GeO2, V migration by the interstitial mechanism, α-quartz, charge +2, unpaired electrons: 3; HSE06 (remark: this method missed its lab check); migration energy barrier in the [0 0 1] direction 0.29 eV
alumina (Al₂O₃), lithium diffusing interstitially, θ-phase, charge state +1; RPA+ on r²SCAN's orbitals (remark: this method missed its lab check); migration energy barrier in the [0 1 0] direction 0.39 eV
silicon carbide (SiC), tantalum diffusing interstitially, 4H, charge state 0, unpaired electrons: 1; RPA+ on r²SCAN's orbitals (remark: The program warned of lost_moment; this method missed its lab check); activation energy for migration in the (0 0 1) plane 1.88 eV
ordered In₀.₅Ga₀.₅As, antimony diffusing interstitially, ordered zinc-blende, charge state +1; RPA+ on r²SCAN's orbitals (remark: The search reached its limit of time before it had tried every likely hop, so a lower path is likelier than usual); migration energy barrier in the [1 0 0] direction 0.95 eV
TiO2 (space group P42/mnm), Hf migration by the vacancy mechanism, rutile, on Ti's site, paired with a vacancy of Ti, charge -4; r²SCAN; energy barrier for migration along [0 0 1] 2.37 eV; energy at the top of the highest solute-atom jump 2.37 eV; migration barrier ΔE_m in all three dimensions (upper limit) 3.16 eV
HfO2, Ag migration by the interstitial mechanism, monoclinic, charge +2, unpaired electrons: 1; r²SCAN (remark: this method missed its lab check); activation energy for migration in the (1 0 0) plane 2.83 eV
strontium titanate (SrTiO₃) (space group #140), bromine diffusing interstitially, tetragonal, charge state +1; HSE06 (remark: The lowest form's or the saddle's largest moves, in the smaller cell and then in HSE06, add up to over 0.8 Å, so HSE06's value is less sure); migration barrier for 3D percolation 1.38 eV
MgO (space group Fm-3m), Ar migration by the interstitial mechanism, rock-salt, charge 0; r²SCAN; migration barrier for 3D percolation 0.48 eV
gallium oxide (Ga₂O₃), vacancy-assisted diffusion of substitutional silicon on gallium sites, β-phase, charge state -2; r²SCAN (remark: r2SCAN's barrier changed by +0.40 eV from the smaller supercell to the larger, so it may not be converged in the cell's size; this method missed its lab check); activation energy for migration in the (1 0 0) plane 3.12 eV
silica (SiO₂) (space group #154), vacancy-assisted diffusion of substitutional carbon on oxygen sites, α-quartz, charge state -2; r²SCAN (remark: The r2SCAN search in the smaller supercell gave a path whose top lies 0.4 eV above this path's highest saddle in that same cell; In r2SCAN a form with the empty site further from the guest, or the host further rearranged, lies up to 0.8 eV below the lowest compact form; The r2SCAN search in 72 sites also met a path whose top is at only about 4.2 eV; The lowest form's or the saddle's largest moves, in the smaller cell and then in HSE06, add up to over 0.8 Å, so HSE06's value is less sure); energy barrier for migration along [0 0 1] 4.44 eV; energy at the top of the highest solute-atom jump 4.44 eV; migration barrier ΔE_m in all three dimensions (upper limit) 4.90 eV
HfSiO4 (space group I41/amd), Ag migration by the interstitial mechanism, zircon-type, charge +1; HSE06; energy barrier for migration along [0 0 1] 0.03 eV
yttrium fluoride (YF₃), oxygen diffusing interstitially, orthorhombic, charge state 0; HSE06 (remark: In earlier runs, with structures that HSE06 relaxed itself, its barrier was 0.74 eV, so r2SCAN's may not suit this or the later methods; this method missed its lab check); migration energy E_m for 3D transport 0.86 eV
ordered Si₀.₅Ge₀.₅, zirconium diffusing interstitially, ordered zinc-blende, charge state +1, unpaired electrons: 3; HSE06 (remark: If the spin changes on the way, to 1 unpaired electrons, the barrier in r2SCAN could be as low as 1.99 eV; If the spin changes on the way, to 1 unpaired electrons, the barrier in HSE06 could be as low as 2.05 eV); migration energy E_m for 3D transport 2.49 eV
boron nitride (BN), vacancy-assisted diffusion of substitutional silicon on boron sites, zinc-blende, charge state -2; RPA+ on HSE06's orbitals (remark: this method missed its lab check); migration energy E_m for 3D transport 3.91 eV
boron arsenide (BAs), fluorine diffusing interstitially, zinc-blende, charge state -1; r²SCAN (remark: this method missed its lab check); migration energy E_m for 3D transport 0.84 eV
Y2O3, Ni migration by the interstitial mechanism, bixbyite, charge +2, unpaired electrons: 2; RPA+ on HSE06's orbitals (remark: this method missed its lab check); migration energy E_m for 3D transport 1.24 eV
gallium nitride (GaN), nickel diffusing interstitially, wurtzite, charge state 0; RPA+ on r²SCAN's orbitals (remark: this method missed its lab check); activation energy for migration in the (0 0 1) plane 0.89 eV
aluminum nitride (AlN) (space group #186), platinum diffusing interstitially, wurtzite, charge state 0; r²SCAN; (0 0 1) in-plane migration barrier 1.27 eV; migration barrier ΔE_m in all three dimensions (upper limit) 2.03 eV